Calculated properties

α-cristobalite SiO₂(101) with a surface NH₂ density of 4.9 nm⁻², band of the rock of NH2 bonded to Hf and Si (2 modes per cell) at the reacting site after the step N-H* + Hf(NEtMe)4 → N-Hf(NEtMe)3* + HNEtMe, 1.6 nm² per periodic cell
functional: r2SCAN+rVV10
remark: not checked against measurements; one of several forms of this termination; the product may have lower forms; less sure, as it couples to atoms that were held
out-of-plane IR intensity per cell: 2.8 km/mol

WCl6 adsorbed on bare Mo(110), coverage 0.89 per nm², intact
functional: r2SCAN+rVV10
remark: this method missed its lab check; at best metastable, as a reacted form is lower in r2SCAN+rVV10
electronic adsorption energy ΔE_ads, exothermic negative: -4.27 eV

anation of aqueous [BiCl₃(H₂O)₃] by Cl⁻ to give [BiCl₄(H₂O)₂]⁻ and H₂O
functional: LC-ωPBE-D3(BJ)/SMD//B3LYP-D4 with no outer waters
remark: the same calculation in ωB97M-V/SMD missed its lab check; the method's mean absolute error on like measurements is 8.8 log units
log10 of the association constant at 25 °C: 6.7

rutile-based superlattice of TiO₂ and GeO₂ layered parallel to the (001) plane, 7/1 cation-layer stacking, stress-free C2/m structure, ideal rutile axes, a ≤ b, monodomain, clamped-cell response at 0 K
functional: LDA
remark: the same calculation in r2SCAN+rVV10 missed its lab check; undoped rutile TiO2 comes out much too soft
lowest principal value of the static dielectric constant κ: 138
middle principal value of the diagonalised static permittivity tensor: 157
largest eigenvalue of the static dielectric tensor: 230